{"compound": "ScBe2", "space_group": "Fd-3m", "method": "DFT-r2SCAN", "density [g/cm³]": 2.71, "energy above competing phases [meV/atom]": 67, "cohesive energy [eV/atom]": 3.97, "states at Fermi level [per eV per atom]": 0.39}
{"compound": "EuPtGe3", "space_group": "I4mm", "method": "DFT-PBE", "density [g/cm³]": 9.11, "energy above competing phases [meV/atom]": -18, "cohesive energy [eV/atom]": 4.40, "states at Fermi level [per eV per atom]": 0.42}
{"compound": "Mn2FeGaC", "space_group": "P4/mmm", "method": "DFT-PBE", "density [g/cm³]": 7.56, "energy above competing phases [meV/atom]": 23, "cohesive energy [eV/atom]": 4.74, "states at Fermi level [per eV per atom]": 0.85}
{"compound": "ordered K0.5Li0.5FeO2", "space_group": "P-62c", "method": "DFT-r2SCAN", "density [g/cm³]": 2.99, "cohesive energy [eV/atom]": 4.74}